DFT results

When a free-standing 2D crystal of PtSnS4 (space group P2/m, No. 10) (4-layer) is calculated with PBE+D3(BJ), the mean nearest-neighbour (NN) spacing is 2.427 Å, the geometric thickness (center to center of the outermost atoms) is 18.70 Å and the mean layer spacing is 5.297 Å.
When the (001) surface of rock salt tin monoarsenide (space group Fm-3m, No. 225) (8.6 Å thick film) is calculated with PBEsol, the mean nearest-neighbour (NN) spacing is 2.806 Å, the separation of the film's two opposite outermost atomic planes is 5.628 Å and the minimum nearest-neighbour distance is 2.798 Å.
When the (100) surface of silver metagermanate (Ag2GeO3) (space group Pmmn, No. 59) (6.1 Å thick film) is calculated with PBEsol, the mean nearest-neighbour (NN) spacing is 1.874 Å, the separation of the film's two opposite outermost atomic planes is 5.245 Å and the minimum nearest-neighbour distance is 1.689 Å.
We ran PBE on the (100) surface of InNi2Zr2 (space group P4/mbm, No. 127) (3.6 Å thick film) and found that its mean nearest-neighbour (NN) spacing is 2.564 Å, its separation of the film's two opposite outermost atomic planes is 1.973 Å and its minimum nearest-neighbour distance is 2.514 Å.
When a free-standing 2D crystal of VInSe4 (space group Pmn2_1, No. 31) (2-layer) is calculated with PBE+D3(BJ), the mean nearest-neighbour (NN) spacing is 2.511 Å, the geometric thickness (center to center of the outermost atoms) is 8.871 Å and the mean layer spacing is 5.755 Å.
When a free-standing 2D crystal of RhAsI (space group P3m1, No. 156) (3-layer) is calculated with PBE+D3(BJ), the mean nearest-neighbour (NN) spacing is 2.558 Å and the mean layer spacing is 5.408 Å.
We ran r2SCAN on the (11-20) surface of ordered Ga0.5Al0.5P (space group P3m1, No. 156) (9.6 Å thick film) and found that its mean nearest-neighbour (NN) spacing is 2.330 Å, its separation of the film's two opposite outermost atomic planes is 8.036 Å and its minimum nearest-neighbour distance is 2.286 Å.
We ran PBEsol on the (11-20) surface of HfSiC2 (space group R3m, No. 160) (9.8 Å thick film) and found that its mean nearest-neighbour (NN) spacing is 1.927 Å, its separation of the film's two opposite outermost atomic planes is 8.561 Å and its minimum nearest-neighbour distance is 1.813 Å.
When the (010) surface of Sc3AlN4 (space group C2/m) (4.6 Å film) is calculated with PBEsol, the mean nearest-neighbour (NN) spacing is 2.014 Å, the separation of the film's two opposite outermost atomic planes is 3.078 Å and the minimum nearest-neighbour distance is 1.855 Å.
When the (11-20) surface of Ge3C (space group P6_3mc, No. 186) (9.1 Å thick film) is calculated with PBE, the mean nearest-neighbour (NN) spacing is 2.109 Å, the separation of the film's two opposite outermost atomic planes is 8.575 Å and the minimum nearest-neighbour distance is 1.928 Å.
When a sheet of SnGeBi4Se8 (space group Cm) (2 layers) is calculated with r2SCAN+D3(BJ), the mean nearest-neighbour (NN) spacing is 2.817 Å, the geometric thickness (center to center of the outermost atoms) is 24.39 Å and the mean layer spacing is 13.58 Å.
We ran PBE on the (010) surface of ordered In0.5Ga0.25Al0.25N (space group Cm, No. 8) (6.7 Å thick film) and found that its mean nearest-neighbour (NN) spacing is 1.939 Å, its separation of the film's two opposite outermost atomic planes is 5.336 Å and its minimum nearest-neighbour distance is 1.817 Å.